According to r2SCAN+rVV10, the reaction Zn-O + NH3 → Zn-NH2 + H-O of one molecule with one Zn-O bond in a-ZnSnO3 (at one 2.01 Å bond picked for a low transition state, with the attacked Zn bonded to 4 O, and the leaving O to 2 Sn and 1 Zn at angles of 98° and 132° to the bond, at the transition state) (remark: a learned potential made the glass; other bonds change too; a higher saddle may lie on the way) has a distance of the departing oxygen atom from the attacked zinc atom of 3.24 Å, an interatomic distance from the attacked Zn center to the N of the reacting molecule of 2.00 Å, a separation between the incoming molecule's N and the transferred H of 1.44 Å and a d(O_leaving–H_transferred) of 1.07 Å.